DFT results

rutile SnO2 [P42/mnm], F migration by the interstitial mechanism, path: the lowest for long-range travel along one line, charge +1 by PBEsol (remark: a rival form or path lies close; not checked against measurements) -> lowest principal value of the saddle's elastic dipole less the ground state's orientation average (positive if it expands the crystal) -5.8 eV, middle principal value of the saddle's elastic dipole less the ground state's orientation average (positive if it expands the crystal) -0.7 eV, highest principal value of the saddle's elastic dipole less the ground state's orientation average (positive if it expands the crystal) 7.2 eV
Mo [Im-3m], Au migration by the vacancy mechanism, path: the lowest for long-range travel, on Mo's site, paired with a vacancy of Mo by r2SCAN (remark: the same calculation in PBEsol missed its lab check) -> lowest principal value of the saddle's elastic dipole less the ground state's orientation average (positive if it expands the crystal) -2.9 eV, middle principal value of the saddle's elastic dipole less the ground state's orientation average (positive if it expands the crystal) 1.4 eV, highest principal value of the saddle's elastic dipole less the ground state's orientation average (positive if it expands the crystal) 4.4 eV
4H-SiC [P63mc], Na migration by the interstitial mechanism, path: the lowest for long-range travel within one plane, charge +1 by r2SCAN (remark: not checked against measurements) -> lowest principal value of the saddle's elastic dipole less the ground state's orientation average (positive if it expands the crystal) -5.4 eV, middle principal value of the saddle's elastic dipole less the ground state's orientation average (positive if it expands the crystal) -2.5 eV, highest principal value of the saddle's elastic dipole less the ground state's orientation average (positive if it expands the crystal) 21.4 eV
MnP-type NiSi, diffusion of the Ru_Ni-V_Ni complex, path: the lowest for long-range travel along one line by RPBE (remark: a rival form or path lies close; not checked against measurements) -> lowest principal value of the saddle's elastic dipole less the ground state's orientation average (positive if it expands the crystal) -0.9 eV, middle principal value of the saddle's elastic dipole less the ground state's orientation average (positive if it expands the crystal) 4.2 eV, highest principal value of the saddle's elastic dipole less the ground state's orientation average (positive if it expands the crystal) 5.2 eV
zinc-blende ZnS [F-43m], F migration by the interstitial mechanism, path: the lowest for long-range travel, charge -1 by r2SCAN (remark: not checked against measurements) -> lowest principal value of the saddle's elastic dipole less the ground state's orientation average (positive if it expands the crystal) -4.6 eV, middle principal value of the saddle's elastic dipole less the ground state's orientation average (positive if it expands the crystal) -2.4 eV, highest principal value of the saddle's elastic dipole less the ground state's orientation average (positive if it expands the crystal) 3.6 eV
zinc-blende GaAs [F4̄3m, No. 216], diffusion of the Ti_Ga-V_Ga complex, path: the lowest for long-range travel, charge -2 by r2SCAN (remark: a rival form or path lies close; this method missed its lab check) -> lowest principal value of the saddle's elastic dipole less the ground state's orientation average (positive if it expands the crystal) -2.5 eV, middle principal value of the saddle's elastic dipole less the ground state's orientation average (positive if it expands the crystal) -0.4 eV, highest principal value of the saddle's elastic dipole less the ground state's orientation average (positive if it expands the crystal) 5.3 eV
diamond cubic Si [Fd3̄m, No. 227], diffusion of interstitial Fe, path: the lowest for long-range travel, charge 0 by r2SCAN (remark: this method missed its lab check) -> lowest principal value of the saddle's elastic dipole less the ground state's orientation average (positive if it expands the crystal) 2.3 eV, middle principal value of the saddle's elastic dipole less the ground state's orientation average (positive if it expands the crystal) 4.0 eV, highest principal value of the saddle's elastic dipole less the ground state's orientation average (positive if it expands the crystal) 5.2 eV
zinc-blende GaP [F4̄3m, No. 216], diffusion of interstitial N, path: the lowest for long-range travel, charge 0 by HSE06 (remark: not checked against measurements) -> lowest principal value of the saddle's elastic dipole less the ground state's orientation average (positive if it expands the crystal) -5.0 eV, middle principal value of the saddle's elastic dipole less the ground state's orientation average (positive if it expands the crystal) -1.8 eV, highest principal value of the saddle's elastic dipole less the ground state's orientation average (positive if it expands the crystal) 5.4 eV
bixbyite In₂O₃ [Ia3̄, No. 206], diffusion of interstitial F, path: the lowest for long-range travel, charge -1 by HSE06 (remark: not checked against measurements) -> lowest principal value of the saddle's elastic dipole less the ground state's orientation average (positive if it expands the crystal) -3.1 eV, middle principal value of the saddle's elastic dipole less the ground state's orientation average (positive if it expands the crystal) 0.5 eV, highest principal value of the saddle's elastic dipole less the ground state's orientation average (positive if it expands the crystal) 6.6 eV
A-La₂O₃, diffusion of interstitial H, path: the lowest for long-range travel within one plane, charge -1 by r2SCAN (remark: not checked against measurements) -> lowest principal value of the saddle's elastic dipole less the ground state's orientation average (positive if it expands the crystal) -1.3 eV, middle principal value of the saddle's elastic dipole less the ground state's orientation average (positive if it expands the crystal) 8.5 eV, highest principal value of the saddle's elastic dipole less the ground state's orientation average (positive if it expands the crystal) 11.6 eV
hcp Co, diffusion of the Ti_Co-V_Co complex, path: the lowest for long-range travel by RPBE (remark: a rival form or path lies close; this method missed its lab check) -> lowest principal value of the saddle's elastic dipole less the ground state's orientation average (positive if it expands the crystal) -1.9 eV, middle principal value of the saddle's elastic dipole less the ground state's orientation average (positive if it expands the crystal) 3.9 eV, highest principal value of the saddle's elastic dipole less the ground state's orientation average (positive if it expands the crystal) 6.3 eV
o-HfO₂ [Pca2₁, No. 29], diffusion of interstitial Pd, path: the lowest for long-range travel along one line, charge +2 by PBEsol (remark: a rival form or path lies close; not checked against measurements) -> lowest principal value of the saddle's elastic dipole less the ground state's orientation average (positive if it expands the crystal) -6.8 eV, middle principal value of the saddle's elastic dipole less the ground state's orientation average (positive if it expands the crystal) 5.4 eV, highest principal value of the saddle's elastic dipole less the ground state's orientation average (positive if it expands the crystal) 24.9 eV
alpha-Al2O3 [R-3c], Cl migration by the vacancy mechanism, path: the lowest for long-range travel within one plane, on O's site, paired with a vacancy of O, charge +1 by r2SCAN (remark: a rival form or path lies close; a doubtful electronic state; not checked against measurements) -> lowest principal value of the saddle's elastic dipole less the ground state's orientation average (positive if it expands the crystal) -1.2 eV, middle principal value of the saddle's elastic dipole less the ground state's orientation average (positive if it expands the crystal) 11.3 eV, highest principal value of the saddle's elastic dipole less the ground state's orientation average (positive if it expands the crystal) 13.9 eV
fcc Ag, diffusion of the Pd_Ag-V_Ag complex, path: the lowest for long-range travel by r2SCAN (remark: a rival form or path lies close; the same calculation in PBEsol missed its lab check) -> lowest principal value of the saddle's elastic dipole less the ground state's orientation average (positive if it expands the crystal) 0.3 eV, middle principal value of the saddle's elastic dipole less the ground state's orientation average (positive if it expands the crystal) 0.3 eV, highest principal value of the saddle's elastic dipole less the ground state's orientation average (positive if it expands the crystal) 5.9 eV
fcc Cu, diffusion of interstitial H, path: the lowest for long-range travel by RPBE (remark: the same calculation in PBEsol missed its lab check) -> lowest principal value of the saddle's elastic dipole less the ground state's orientation average (positive if it expands the crystal) 0.0 eV, middle principal value of the saddle's elastic dipole less the ground state's orientation average (positive if it expands the crystal) 1.8 eV, highest principal value of the saddle's elastic dipole less the ground state's orientation average (positive if it expands the crystal) 1.8 eV
face-centered cubic Pt, diffusion of interstitial C, path: the lowest for long-range travel by PBEsol (remark: this method missed its lab check) -> lowest principal value of the saddle's elastic dipole less the ground state's orientation average (positive if it expands the crystal) -7.3 eV, middle principal value of the saddle's elastic dipole less the ground state's orientation average (positive if it expands the crystal) 3.8 eV, highest principal value of the saddle's elastic dipole less the ground state's orientation average (positive if it expands the crystal) 3.8 eV
wurtzite AlN [P63mc], P migration by the interstitial mechanism, path: the lowest for long-range travel, charge -1 by PBEsol (remark: not checked against measurements) -> lowest principal value of the saddle's elastic dipole less the ground state's orientation average (positive if it expands the crystal) -5.0 eV, middle principal value of the saddle's elastic dipole less the ground state's orientation average (positive if it expands the crystal) -4.5 eV, highest principal value of the saddle's elastic dipole less the ground state's orientation average (positive if it expands the crystal) 12.2 eV
β-Ga2O3 [C2/m], S migration by the interstitial mechanism, path: the lowest for long-range travel along one line, charge 0 by r2SCAN (remark: a rival form or path lies close; not checked against measurements) -> lowest principal value of the saddle's elastic dipole less the ground state's orientation average (positive if it expands the crystal) -9.8 eV, middle principal value of the saddle's elastic dipole less the ground state's orientation average (positive if it expands the crystal) -4.5 eV, highest principal value of the saddle's elastic dipole less the ground state's orientation average (positive if it expands the crystal) 4.1 eV
α-quartz GeO₂, diffusion of interstitial N, path: the lowest for long-range travel, charge -1 by r2SCAN (remark: a rival form or path lies close; not checked against measurements) -> lowest principal value of the saddle's elastic dipole less the ground state's orientation average (positive if it expands the crystal) -6.1 eV, middle principal value of the saddle's elastic dipole less the ground state's orientation average (positive if it expands the crystal) -2.0 eV, highest principal value of the saddle's elastic dipole less the ground state's orientation average (positive if it expands the crystal) 2.7 eV
zinc-blende InP [F-43m], Ge migration by the vacancy mechanism, path: the lowest for long-range travel, on In's site, paired with a vacancy of In, charge -2 by HSE06 (remark: the same calculation in r2SCAN missed its lab check) -> lowest principal value of the saddle's elastic dipole less the ground state's orientation average (positive if it expands the crystal) -4.1 eV, middle principal value of the saddle's elastic dipole less the ground state's orientation average (positive if it expands the crystal) -2.8 eV, highest principal value of the saddle's elastic dipole less the ground state's orientation average (positive if it expands the crystal) 5.3 eV
CuAu-I ordered In₀.₅Ga₀.₅As [P4̄m2, No. 115], diffusion of interstitial B, an ordered alloy, path: the lowest for long-range travel within one plane, charge +1 by HSE06 (remark: not checked against measurements) -> lowest principal value of the saddle's elastic dipole less the ground state's orientation average (positive if it expands the crystal) -5.3 eV, middle principal value of the saddle's elastic dipole less the ground state's orientation average (positive if it expands the crystal) -0.6 eV, highest principal value of the saddle's elastic dipole less the ground state's orientation average (positive if it expands the crystal) 7.3 eV
wurtzite GaN, diffusion of interstitial Ru, path: the lowest for long-range travel within one plane, charge +2 by r2SCAN (remark: a change of spin could lower the barrier; not checked against measurements) -> lowest principal value of the saddle's elastic dipole less the ground state's orientation average (positive if it expands the crystal) 2.5 eV, middle principal value of the saddle's elastic dipole less the ground state's orientation average (positive if it expands the crystal) 9.3 eV, highest principal value of the saddle's elastic dipole less the ground state's orientation average (positive if it expands the crystal) 18.0 eV
cubic AlAs, diffusion of interstitial Cu, path: the lowest for long-range travel, charge +1 by r2SCAN (remark: not checked against measurements) -> lowest principal value of the saddle's elastic dipole less the ground state's orientation average (positive if it expands the crystal) -0.5 eV, middle principal value of the saddle's elastic dipole less the ground state's orientation average (positive if it expands the crystal) -0.2 eV, highest principal value of the saddle's elastic dipole less the ground state's orientation average (positive if it expands the crystal) -0.2 eV
CaF2-type NiSi₂, diffusion of the P_Si-V_Si complex, path: the lowest for long-range travel by PBEsol (remark: not checked against measurements) -> lowest principal value of the saddle's elastic dipole less the ground state's orientation average (positive if it expands the crystal) 1.0 eV, middle principal value of the saddle's elastic dipole less the ground state's orientation average (positive if it expands the crystal) 1.7 eV, highest principal value of the saddle's elastic dipole less the ground state's orientation average (positive if it expands the crystal) 4.4 eV